First-principles data

binary-encounter-Bethe (BEB) theory on G0W0 levels//ωB97X-D3(BJ) run on gaseous SF2Cl, name: chlorodifluorosulfur (remark: not checked against measurements) finished: electron-impact total ionization cross section (TICS) at 12 eV = 0.0881 Å², electron-impact total ionization cross section (TICS) at 15 eV = 0.861 Å², electron-impact total ionization cross section (TICS) at 20 eV = 2.46 Å², electron-impact total ionization cross section (TICS) at 30 eV = 5.21 Å², electron-impact total ionization cross section (TICS) at 50 eV = 7.82 Å², electron-impact total ionization cross section (TICS) at 70 eV = 8.63 Å²
HSE06-D3(BJ)//r²SCAN+rVV10 with a ωB97M-V cluster correction run on Cl/Si(100)-(2×1) with Cl-Si-Si-Cl dimers, etch step (*Si)SiCl3 + H2O(g) → *SiH + SiCl3(OH)(g) (H2O breaking the last Si-Si back bond; once the site has reacted with 2 Cl2), 1.18 nm² cell (remark: not checked against measurements; includes the strain of a crowded layer) finished: adsorption energy E_ads before reaction (negative = exothermic) = -0.10 eV
DFT (r2SCAN) run on indium-doped Zn2SnO4 (P4122) with In substituting on 3.12% of Zn sites (7.7×10²⁰ cm⁻³), periodic array of neutral dopants, site beside 6 O, at the undoped r2SCAN lattice, site symmetry 2, no spin-orbit coupling (remark: the same calculation in HSE06 missed its lab check; another form is close in energy, and other methods may prefer it) finished: theoretical ΔE_g (undoped host, same electron density, jellium background) = -0.010 eV, optical band gap widening (undoped host, same electron concentration, jellium background) = 0.955 eV, optical mass m_opt with the donors replaced by host atoms and jellium at the same free-electron count = 0.398 m_e, unscreened plasma energy E_p of the undoped host with an equal conduction-electron density on a uniform positive background = 1.63 eV
binary-encounter-Bethe (BEB) theory on G0W0 levels//ωB97X-D3(BJ) run on gaseous ZrCl4(AsH3), name: (arsine)tetrachlorozirconium (remark: not checked against measurements) finished: electron-impact total ionization cross section (TICS) at 100 eV = 21.9 Å², electron-impact total ionization cross section (TICS) at 200 eV = 16.8 Å², electron-impact total ionization cross section (TICS) at 500 eV = 9.52 Å², electron-impact total ionization cross section (TICS) at 1000 eV = 5.69 Å²
RPBE on r²SCAN geometries run on NbSi2 (P6222), Cd migration by the interstitial mechanism (remark: not checked against measurements) finished: E_m along [001] = 1.12 eV, E_m (3D) = 1.20 eV, formation energy of the highest transition state for Cd migration, referenced to bulk Cd = 6.45 eV
rev-vdW-DF2 run on dissociation of adsorbed Si3H8 into adsorbed SiH3SiH2SiH2 and H on Cl-covered, Si-terminated tetragonal WSi2(112) (8.0 Cl nm⁻²), 1.24 nm² cell (remark: the layer has a lower arrangement that the search missed; the surface itself rearranges; counts from the reactant's rearranged layer; the top may be too high, as its layer is in a higher form than the reactant's; may include a further rebuilding of the surface) finished: d_TS(Si-H), breaking bond = 1.79 Å, rigid-slab imaginary frequency at the first-order saddle point, given as a positive number = 56 cm⁻¹, transition-state net Bader charge of the adsorbate = -0.01 e, ΔZPE‡ (forward) = -0.02 eV
optB88-vdW//rev-vdW-DF2 run on the reaction IrCp(CO)2* + O* → Ir(cyclo[CCHCHCHCH])(CO)2* + OH* on Ir(211) precovered with 7.7 O per nm², 1.82 nm² cell (remark: the same calculation in rev-vdW-DF2 missed its lab check on clean surfaces' barriers; an adsorbed state may be short-lived) finished: barrier height from the separately adsorbed reactants = 1.19 eV
DFT (r2SCAN) run on GaN (P63mc, no. 186), Zn on Ga's site at the perfect basal screw dislocation, Burgers vector 1/3⟨11-20⟩, line along ⟨11-20⟩, core structure: shuffle set, in the middle of a six-membered ring, one defect per 12.7 Å of line (remark: this method missed its lab check in Si) finished: defect–dislocation binding energy at E_F = E_V + 0.16 eV, positive for attraction = 0.71 eV, defect–dislocation binding energy at E_F = E_V + 2.15 eV, positive for attraction = 0.51 eV